DFT results

R-3m GeSb2Te4(0001) on I-42m Ag2ZnSnS4(110) was studied in r²SCAN+rVV10 with HSE06 band edges, where its valence band discontinuity ΔE_v (positive if higher in the film) equals 1.02 eV.